First-principles data

CaAg2SnS4 (space group P-42m, tetragonal)
functional: AMSET without the carriers' screening of phonons (r2SCAN's bands fitted to HSE06's, with spin-orbit coupling)
electron mobility at 600 K (AMSET): 46 cm2/V·s
maximum n-type power factor at 600 K (AMSET): 4.0 μW/(cm K²)
thermoelectric power from AMSET for 10¹⁹ electrons/cm³ at 600 K: -231 μV/K
ZT at optimal n-type doping (T = 600 K, assumed κL): 0.19
AMSET electron mobility along the second-best axis at 600 K: 45 cm2/V·s
1/τ_POP (electrons, pure crystal, 600 K): 113.4 per ps

cadmium orthosilicate (space group R-3, rhombohedral)
functional: r2SCAN
net magnetic moment μ: 0.0 μ_B/atom